Calculated properties

When Te-site Se in Cd3ZnS3Te in R3m, rhombohedral (1/4 substitution) is calculated with r2SCAN+D4 (remark: doubtful: it includes the strain energy of another functional's geometry), the substitutional energy is -0.67 eV.